{"compound": "ZnSnN2", "space_group": "R-3m", "method": "PET-OMat-S (machine-learned potential)", "ΔEf [eV per atom]": 0.25}
{"compound": "Pd2B", "space_group": "#58", "method": "PET-MAD-S 1.6 (machine-learned potential)", "ΔEf [eV per atom]": -0.28}
{"compound": "KNaZnS2", "space_group": "#15", "method": "HSE06 hybrid DFT", "ΔEf [eV per atom]": -1.14}
{"compound": "Cs2TaNbO6", "space_group": "Imm2", "method": "MS0", "remark": "doubtful: it includes the strain energy of another functional's geometry", "ΔEf [eV per atom]": -2.59}
{"compound": "Na2SrSiO4", "space_group": "#121", "method": "DFT-LDA", "remark": "doubtful: it includes the strain energy of another functional's geometry", "ΔEf [eV per atom]": -2.75}
{"compound": "HgZn4STe4", "space_group": "R3m", "method": "r2SCAN meta-GGA", "ΔEf [eV per atom]": -0.50}
{"compound": "BaAgCuAs2", "space_group": "#119", "method": "OFR2", "ΔEf [eV per atom]": -0.52}
{"compound": "Mg6NPBi2", "space_group": "#225", "method": "AM05", "remark": "doubtful: it includes the strain energy of another functional's geometry", "ΔEf [eV per atom]": -0.50}